When the reaction Si-C + H2 → Si-H + H-C of one molecule with one Si-C bond in a-SiCN:H with 39 at.% H (modeled as Si₃₆N₂₂C₂₈H₅₄) (at one 1.85 Å bond picked as typical, with the attacked Si bonded to 1 H, 1 N and 2 C, and the leaving C to 1 H and 3 Si at angles of 106°, 110° and 116° to the bond, at the transition state) is calculated with r2SCAN+rVV10 (remark: the glass is a bond-switching model; other bonds change too), the partial-Hessian imaginary frequency (remaining host atoms fixed) is 529 cm-1, the interatomic distance from the attacked Si center to the leaving-group C is 2.21 Å, the internuclear distance r between the target silicon and the molecule's hydrogen atom that attacks it is 1.61 Å, the r(attacking H···transferred H) is 1.27 Å and the r(leaving C···transferred H) is 1.24 Å.

When the reaction Si-O + HBr → Si-Br + H-O of one molecule with one Si-O bond in amorphous porous organosilicate (SiCOH) with a 2:3 molar ratio of methyl groups to silicon (Si₂₇C₁₈O₄₅H₅₄ structural model) (at one typical 1.61 Å bond of the attacked SiO4 unit, leaving O shared by 2 Si with a bond angle of 143°, transition-state values) is calculated with r2SCAN+rVV10 (remark: the glass is a bond-switching model; the highest of 2 saddles), the partial-Hessian imaginary frequency (remaining host atoms fixed) is 337 cm-1, the interatomic distance from the attacked Si center to the leaving-group O is 1.79 Å, the distance of the molecule's bromine atom from the attacked silicon atom is 2.63 Å, the Br(molecule)–H(transferred) distance is 3.37 Å and the r(leaving O···transferred H) is 0.97 Å.